{"compound": "NaLi2As", "space_group": "R3m", "method": "MACE-MPA-0 (machine-learned potential)", "lowest ω_opt(Γ) (< 0 if imaginary) [cm⁻¹]": 100.2}
{"compound": "orthorhombic ordered Mg₀.₂₅Hg₀.₇₅S₀.₅Se₀.₅", "space_group": "Fmm2", "method": "PET-OMat-S (machine-learned potential)", "incompressibility [GPa]": 46}